{"formula": "gaseous Ru(CO)3(OH2)", "case": "name: aquatricarbonylruthenium", "xc": "binary-encounter-Bethe (BEB) theory on G0W0 levels//ωB97X-D3(BJ)", "remark": "not checked against measurements", "peak total electron-impact ionization cross section [Å²]": 18.8, "electron energy at the peak of the ionization cross section [eV]": 84}
{"formula": "gaseous Sb(NH2)", "case": "name: amidoantimony", "xc": "binary-encounter-Bethe (BEB) theory on G0W0 levels//ωB97X-D3(BJ)", "remark": "this method missed its lab check; a ground state's spin is unsure", "peak total electron-impact ionization cross section [Å²]": 8.12}
{"formula": "gaseous CoFCl2", "case": "name: dichlorofluorocobalt", "xc": "binary-encounter-Bethe (BEB) theory on G0W0 levels//ωB97X-D3(BJ)", "remark": "not checked against measurements", "peak total electron-impact ionization cross section [Å²]": 10.4, "electron energy at the peak of the ionization cross section [eV]": 89}
{"formula": "gaseous TaOCl2", "case": "name: dichlorooxotantalum", "xc": "binary-encounter-Bethe (BEB) theory on G0W0 levels//ωB97X-D3(BJ)", "remark": "not checked against measurements", "peak total electron-impact ionization cross section [Å²]": 12.5, "electron energy at the peak of the ionization cross section [eV]": 74}
{"formula": "gaseous BMe2(dmp)", "case": "name: (3-dimethylaminopropyl)dimethylborane", "xc": "binary-encounter-Bethe (BEB) theory on G0W0 levels//ωB97X-D3(BJ)", "remark": "this method missed its lab check", "peak total electron-impact ionization cross section [Å²]": 26.1}
{"formula": "gaseous BH2(OH2)", "case": "name: aquadihydridoboron", "xc": "binary-encounter-Bethe (BEB) theory on G0W0 levels//ωB97X-D3(BJ)", "remark": "this method missed its lab check", "peak total electron-impact ionization cross section [Å²]": 6.02}
{"formula": "gaseous ZrCpH", "case": "name: (cyclopentadienyl)hydridozirconium", "xc": "binary-encounter-Bethe (BEB) theory on G0W0 levels//ωB97X-D3(BJ)", "remark": "not checked against measurements", "peak total electron-impact ionization cross section [Å²]": 18.7, "electron energy at the peak of the ionization cross section [eV]": 65}
{"formula": "gaseous GeH2(OMe)2", "case": "name: dimethoxygermane", "xc": "binary-encounter-Bethe (BEB) theory on G0W0 levels//ωB97X-D3(BJ)", "remark": "this method missed its lab check", "peak total electron-impact ionization cross section [Å²]": 13.5}
{"formula": "gaseous Zn(OAc)", "case": "name: (acetato)zinc", "xc": "binary-encounter-Bethe (BEB) theory on G0W0 levels//ωB97X-D3(BJ)", "remark": "this method missed its lab check", "peak total electron-impact ionization cross section [Å²]": 10.7}
{"formula": "gaseous FeCp", "case": "name: (cyclopentadienyl)iron", "xc": "binary-encounter-Bethe (BEB) theory on G0W0 levels//ωB97X-D3(BJ)", "remark": "not checked against measurements; a ground state's spin is unsure", "peak total electron-impact ionization cross section [Å²]": 15.6, "electron energy at the peak of the ionization cross section [eV]": 75}
{"formula": "gaseous CHClI2", "case": "name: chlorodiiodomethane", "xc": "binary-encounter-Bethe (BEB) theory on Hartree-Fock orbitals with an ωB97M-V threshold", "remark": "this method missed its lab check", "peak total electron-impact ionization cross section [Å²]": 15.3}
{"formula": "gaseous InH2(hmds)", "case": "name: (bis(trimethylsilyl)amido)dihydridoindium", "xc": "binary-encounter-Bethe (BEB) theory on G0W0 levels//ωB97X-D3(BJ)", "remark": "this method missed its lab check", "peak total electron-impact ionization cross section [Å²]": 33.7}